MoSi7Se8S8(100) slab (space group P1)
functional: r2SCAN+rVV10
surface energy: 0.11 J/m²

Ho3Cu3AlSi2(001) slab (space group Amm2)
functional: r2SCAN
surface energy: 1.55 J/m²

CsPt4Ge3(010) slab (space group Cmcm)
functional: r2SCAN
surface energy: 0.31 J/m²

SrY2Al8C8 (space group P2/m), (001) surface
functional: r2SCAN
surface energy: 0.62 J/m²

Cu3HfTa3O12(100) slab (space group P2/c)
functional: r2SCAN
surface energy: 1.17 J/m²

P2O3 (space group P21), (011) surface
functional: r2SCAN+rVV10
remark: perhaps lowered by a distortion
surface energy: 1.09 J/m²

AuGaS2(010) slab (space group Ibam)
functional: r2SCAN+rVV10
surface energy: 0.20 J/m²

BaAc2GeSe2 (space group Pmma), (013) surface
functional: r2SCAN+rVV10
surface energy: 0.62 J/m²

ScIr2Si2 (space group I4/mmm), (001) surface
functional: r2SCAN
surface energy: 1.59 J/m²

SmFe2Si2 (space group I4/mmm), (103) surface, no spin
functional: r2SCAN
surface energy: 1.88 J/m²

AgInAl2As2S2 (space group P-4m2), (001) surface
functional: r2SCAN+rVV10
surface energy: 0.49 J/m²

RaPdSi(100) slab (space group P213)
functional: r2SCAN
surface energy: 0.85 J/m²